Simulation summary

Crystal & Space group & System & Method & Calculated VBM–CBM gap [eV] \\
\hline
thallium calcium bromide (TlCaBr$_3$) & No. 221 & in the CsCaBr$_3$ lattice & GW (G0W0@LDA) & 5.1 \\